formula & system & theory & remark & result \\
\hline
clean Ni(111) & ordered monolayer of the phosphonic acid C11H23O3P (R-PO(OH)2 → RPO3H* + ½ H2, R = undec-10-enyl) & BEEF-vdW on rev-vdW-DF2 geometries & this kind of calculation missed its lab check & grafting density giving the lowest per-molecule energy (of 3.21, 3.85 and 4.81) 4.81 molecules/nm² \\
clean Al(111) & ordered monolayer of the phosphonic acid C6H6F9O3P (R-PO(OH)2 → RPO3H* + ½ H2, R = 1H,1H,2H,2H-perfluorohexyl) & r2SCAN+rVV10 on rev-vdW-DF2 geometries & this kind of calculation missed its lab check & grafting density giving the lowest per-molecule energy (of 2.42, 2.9 and 3.63) 3.63 molecules/nm² \\
bare rutile SnO2(110) & ordered monolayer of the carboxylic acid C19H38O2 (R-COOH → RCOO* + H*, R = octadecyl, H* on a surface anion) & r2SCAN+rVV10 on rev-vdW-DF2 geometries & this kind of calculation missed its lab check; sensitive to the slab's thickness; at one density or more, not every molecule is bonded to the surface; at one density or more, protons moved, so the layer isn't quite the equation's product & grafting density giving the lowest per-molecule energy (of 2.33, 3.11 and 4.66) 2.33 molecules/nm² \\
clean Ti(0001) & ordered monolayer of the phosphonic acid C10H6F17O3P (R-PO(OH)2 → RPO3H* + ½ H2, R = 1H,1H,2H,2H-perfluorodecyl) & r2SCAN+rVV10 on rev-vdW-DF2 geometries & this kind of calculation missed its lab check; r2SCAN+rVV10's magnetism here may be an artefact; at one density or more, a packing with broken molecules is lower, so the layer may not last; at one density or more, without spin, though the layer may be magnetic; at one density or more, a packing that reacted further is lower, so the layer may not last & grafting density giving the lowest per-molecule energy (of 2.25, 2.69 and 3.37) 2.25 molecules/nm² \\
clean Ag(111) & ordered monolayer of the phosphonic acid C4H11O3P (R-PO(OH)2 → RPO3* + H2, R = butyl) & rev-vdW-DF2 & this kind of calculation missed its lab check & grafting density giving the lowest per-molecule energy (of 3.47, 3.97 and 4.63) 3.47 molecules/nm² \\
bare rutile TiO2(110) & ordered monolayer of the sulfonic acid C6H6O3S (R-SO3H → RSO3* + H*, R = phenyl, H* on a surface anion) & r2SCAN+rVV10 on rev-vdW-DF2 geometries & this kind of calculation missed its lab check; sensitive to the slab's thickness; at one density or more, not every molecule is bonded to the surface; at one density or more, protons moved, so the layer isn't quite the equation's product & grafting density giving the lowest per-molecule energy (of 2.61, 3.49 and 5.23) 2.61 molecules/nm² \\
clean Ru(10-10) & ordered monolayer of the phosphonic acid C12H27O3P (R-PO(OH)2 → RPO3H* + ½ H2, R = dodecyl) & rev-vdW-DF2 & this kind of calculation missed its lab check & surface coverage giving the lowest energy per molecule, out of 3.49 and 4.36 4.36 molecules/nm² \\